Calculated properties

We ran r²SCAN on VRhIr2 (Cmcm) and found that its reflectivity at 450 nm is 71 %, its reflectivity at 550 nm is 69 %, its reflectivity at 633 nm is 67 % and its reflectivity at 650 nm is 67 %.

We ran r²SCAN on Zr2NbIr (P4/mmm) and found that its density of states at the Fermi level is 1.17 per eV per atom.

When Ag2PbO2 (C2/c) is calculated with r²SCAN, the stiffness coefficient c46 is -2.2 GPa.

We ran r²SCAN on Mg2Zn3Ga4 (Fmmm) and found that its 400–700 nm absorption cross section per volume of a sphere in water in the small-particle limit is 4.4 μm²/μm³ and its 700–1350 nm absorption cross section per volume of a sphere in water in the small-particle limit is 1.2 μm²/μm³.

We ran r²SCAN on CoNi2PdN (P4/mmm) and found that its average interband ε₂ between 800 and 2500 nm is 34.

We ran r²SCAN on MnPd12Au5 (C2/m) and found that its plasma frequency is 5.09 eV, its root-mean-square Fermi velocity is 4.18 ×10⁵ m/s, its λ × ρ0 is 10.9 ×10⁻¹⁶ Ω m², its smallest intraband plasma frequency is 4.90 eV, its maximum Drude plasma frequency is 5.28 eV and its ρ0λ along the best axis is 9.83 ×10⁻¹⁶ Ω m².

We ran r²SCAN on Hf3Mo2Ga3 (P63/mcm) and found that its real part of the dielectric function at 633 nm is 4.3 and its imaginary permittivity ε″ at 633 nm is 25.

When Ba4SiP4 (P-43n) is calculated with r²SCAN+rVV10 shifted to the HSE06 gap, the static refractive index n(0) is 2.80, the ion-clamped dielectric constant is 7.87, the refractive index at 589 nm is 3.58, the optical absorption edge at 1 μm⁻¹ (direct transitions only) is 1.79 eV, the calculated optical absorption onset relative to Eg is 0.04 eV and the optical absorption edge at 10 μm⁻¹ (direct transitions only) is 2.08 eV.

When Y8Ge3TeSe4 (R-3m) is calculated with r²SCAN+rVV10, the density of states at the Fermi level is 0.22 per eV per atom.

We ran r²SCAN on Sr4CaYCu4Ga2O14 (C2) and found that its plasma frequency is 2.24 eV, its root-mean-square Fermi velocity is 4.58 ×10⁵ m/s, its λ × ρ0 is 46.1 ×10⁻¹⁶ Ω m², its smallest intraband plasma frequency is 0.20 eV, its maximum Drude plasma frequency is 2.75 eV and its ρ0λ along the best axis is 30.7 ×10⁻¹⁶ Ω m².

When YbRu2Ge2 (I4/mmm) is calculated with r²SCAN, the plasma frequency is 2.63 eV, the root-mean-square Fermi velocity is 1.95 ×10⁵ m/s, the λ × ρ0 is 18.3 ×10⁻¹⁶ Ω m², the smallest intraband plasma frequency is 1.97 eV, the maximum Drude plasma frequency is 2.91 eV and the ρ0λ along the best axis is 15.9 ×10⁻¹⁶ Ω m².

We ran r²SCAN on the 99Ru Mössbauer spectrum of Ti4Nb4Ru (Fmmm) and found that its δIS (Ru, rel. to Ru metal) is 0.13 mm/s, its Ru Mössbauer quadrupole coupling constant e²qQ is 0.20 mm/s, its Ru-site Vzz is 2.62 ×10²¹ V/m² and its electric field gradient asymmetry η at the ruthenium nucleus is 0.55.

When SrYCoO4 (I4mm) is calculated with r²SCAN+SOC, the valence-band spin splitting is 5 meV, the conduction-electron spin splitting is 0.00 meV and the spin-splitting strength α in the conduction band is 0.06 eV Å.

We ran r²SCAN on LiAlB2O5 (C2/c) and found that its K/μ is 2.39, its longitudinal sound velocity is 6.52 km/s, its S-wave velocity VS is 3.38 km/s, its mean sound velocity vm is 3.78 km/s, its Debye temperature (ΘD) is 503 K and its amorphous limit of the lattice thermal conductivity is 1.5 W/m-K.

We ran r²SCAN on SrCuAu4In2 (R-3m) and found that its atomic volume is 21.4 A^3/atom.

We ran r²SCAN on Y2ScCu4Ge2Si2 (Immm) and found that its reflectivity at 450 nm is 47 %, its reflectivity at 550 nm is 46 %, its reflectivity at 633 nm is 51 % and its reflectivity at 650 nm is 51 %.